{"compound": "adsorbed PCl3 on bare Mo(110)", "system": "coverage 0.89 per nm², reacted: split into P (on Mo) and 3 × Cl (on Mo), 3 P-Cl bonds opened", "method": "r2SCAN+rVV10", "nonlocal dispersion contribution to the adsorption energy [eV]": -0.65}